First-principles data

Crystal  Case  Method  Remark  Result
hcp Ru(11-20) surface with a single S adatom per surface supercell  80 Å² surface supercell  LAK + Boltzmann transport  the same calculation in r2SCAN missed its lab check  1 - p (0 for a specular surface) 0.755; excess resistivity × film thickness per surface, thick-film limit, mean over current directions 5.79 μΩ cm nm; one surface's contribution to (ρ − ρ0)d in a thick film with current along [0001] 2.97 μΩ cm nm; one surface's contribution to (ρ − ρ0)d in a thick film with current along [1-100] 8.61 μΩ cm nm; diffuse scattering cross-section per defect, σ_diff 8.7 Å²; excess ρ·t over the clean surface for a normalized defect density of 1 nm⁻² 0.67 μΩ cm nm
gaseous CH2SH⁻  singlet, anion of: sulfanylmethyl radical  ωB97X-D3(BJ)  -  Hirshfeld fragment charge q(CH2) -0.62 e; Hirshfeld fragment charge q(SH) -0.38 e